Task: estimate the ωB97X-D3(BJ) result for the formation of Pt(C2H5)(CH3)2I(CO)2 from Pt(CH3)2(CO)2 and CH3CH2I by gas-phase oxidative addition.
Answer: partial charge on the product's platinum atom (Hirshfeld scheme) 0.44 e